Compound; Symmetry; System; Theory; Theoretical energy band gap [eV]; experiment
Zn3TeO6; R3; on the lattice of Ni3TeO6; HSEsol; 3.35; -
monoclinic PtPd₃Ge₂Si₂; Pm; pressurized to 4 GPa; r²SCAN; 0.00; -
tetragonal AgCuSn; I4mm; -; r²SCAN; 0.00; -
cubic perovskite BaTiO₃; -; -; HSE03; 2.93; band gap 3.41 eV (thermal gap from high-temperature equilibrium conductivity (above 600 C), conductivity minimum vs PO2)